Computed values

crystal  system  functional  remark  result
short-circuited Ni(001)/PbZr0.5Ti0.5O3(001)/Ni(001) capacitor with a tetragonal P4mm film  16 cation planes thick, ending in (Zr,Ti)O2 below and PbO above, ordered alloy, fcc Ni strained to fit the film, single domain  r2SCAN+rVV10  not checked against measurements; an interface reacted  net energy change on reversing the polarization from down to up -0.57 J/m²
(001)-oriented ferroelectric PbZr0.5Ti0.5O3 film (P4mm) sandwiched between short-circuited cobalt-terminated CoAl(001) electrodes  16 cation planes thick, ending in (Zr,Ti)O2 below and PbO above, ordered alloy, CsCl-type CoAl strained to fit the film, abrupt single-domain model  spin-polarized r2SCAN+rVV10 on geometries relaxed without spin  not checked against measurements; an energy is sensitive to spin  net energy change on reversing the polarization from down to up 0.27 J/m²
short-circuited W(110)/Pca2_1-Hf0.5Zr0.5O2(001)/W(110) heterostructure  8 cation planes thick, ordered alloy, bcc W strained to fit the film, abrupt single-domain model, polarization counted from cubic fluorite, with Sc in place of all the outermost cations and 1/2 O removed for each outermost cation at its top interface  PBEsol with a finer k-mesh on r2SCAN+rVV10 geometries  not checked against measurements  net energy change on reversing the polarization from down to up -0.30 J/m²
wurtzite Al0.67Sc0.33N(0001) film sandwiched between two Mo(110) electrodes under short-circuit boundary conditions  8 cation planes thick, ordered alloy with zigzag chains of the rarer cation, bcc Mo strained to fit the film, single domain, with 1/3 O added for each outermost cation at its top interface  PBEsol with a finer k-mesh on r2SCAN+rVV10 geometries  not checked against measurements; an interface reacted  net energy change on reversing the polarization from down to up -0.61 J/m²
a shorted capacitor of polar (Pca21) ZrO2 (111) between Ru(0001) electrodes  6 cation planes thick, hcp Ru strained to fit the film, abrupt single-domain model, polarization counted from cubic fluorite, with 1/2 N added for each outermost cation at its top interface  PBEsol with a finer k-mesh on r2SCAN+rVV10 geometries  not checked against measurements  net energy change on reversing the polarization from down to up -0.44 J/m²
zero-bias junction of FE Hf0.5Zr0.5O2(001) (Pca2_1) with Ti-terminated TiN(111) on both sides  8 cation planes thick, ordered alloy, rock-salt TiN strained to fit the film, abrupt single-domain model, polarization counted from cubic fluorite, with Al in place of the metal of the electrode's first plane at its top interface  spin-polarized r2SCAN+rVV10 on geometries relaxed without spin  not checked against measurements  net energy change on reversing the polarization from down to up 0.17 J/m²
short-circuited Ru(0001)/Pca2_1-Hf0.5Zr0.5O2(111)/Ru(0001) heterostructure  6 cation planes thick, ordered alloy, hcp Ru strained to fit the film, abrupt single-domain model, polarization counted from cubic fluorite, with Mo in place of all the outermost cations and 1 O added for each outermost cation at its top interface  r2SCAN+rVV10  not checked against measurements  net energy change on reversing the polarization from down to up -0.77 J/m²; top-electrode voltage that equalises the energies of the two polarisation states (to first order) 1.13 V